When CuMg2As2O8 (001) (P-1, #2) (film thickness 6.2 Å) is calculated with DFT-HSE06, the E_vac − E_CBM is 4.95 eV.